Calculations on Mn6ZnGeC2 [P4/mmm] (+6.75% shear strain between [100] and [001]) with DFT-PBE yield a net magnetic moment of 0.85 μB per atom.
With DFT-PBEsol, we obtain for Pt₄GeV [P6̄m2] (ε_biax = +1.2% in the (0001) plane) a net magnetic moment of 0.22 μB per atom.
With RPBE, we obtain for CuSeO4 [Cmcm] a net magnetic moment of 0.17 μB per atom.
Calculations on Fe2Ta4S5Se5 [Cm] (spins alternating (001) planes) with DFT (LDA) yield a net magnetic moment of 0.00 μB per atom.